First-principles data

When NaScO2 in Fd-3m is calculated with r²SCAN+rVV10, the theoretical band gap is 4.12 eV. We ran r²SCAN+rVV10 on YRuB2 in Pnma and found that its atomic volume is 12.3 Å³/atom.